DFT (LDA) predicts that the point defect As_Sb (next to 4 Ga) in GaInPSb in No. 115 (1 in 8) (remark: doubtful: it includes the strain energy of another functional's geometry) has a substitution energy of -0.4 eV. DFT-HSE06 gives the point defect S_O in Cu₂La₄O in No. 139 (1 in 5) a substitution energy of 2.3 eV.